Calculated properties

At the HSE06 level, the (110) surface of RuSbAs (P21/c) (12.4 Å film) shows an electron affinity χ of 4.58 eV.

According to LDA, triclinic ScSeS(010) surface (P-1) (9.6 Å film) has an electron affinity χ of 4.23 eV.